Calculated properties

bare Mo(110) against amorphous Si3N4 having 4.3 NH2 and 4.3 NH sites per nm², initial uptake of bis(acetylacetonato)dioxomolybdenum after the inhibitor bis(dimethylamino)dimethylsilane (100 Pa; a layer with a one-molecule gap in each cell wherever it stays), precursor pressure of 10 Pa; transition-state theory on r2SCAN+rVV10 (no better than guessing on published processes) (remark: this method missed its lab check on sticking probabilities; first steps on ideal surfaces, not a film's selectivity; one patch of a glass that a learned potential made; the slab has a lower form; this approach missed its lab check on selectivity; uptake on Mo(110) may be too high; uptake on Si3N4 may be too low); lg of the substrate-to-substrate uptake rate ratio, Mo(110) divided by Si3N4, T = 150 °C 1.2; lg of the substrate-to-substrate uptake rate ratio, Mo(110) divided by Si3N4, T = 250 °C 2.2; lg of the substrate-to-substrate uptake rate ratio, Mo(110) divided by Si3N4, T = 350 °C 3.0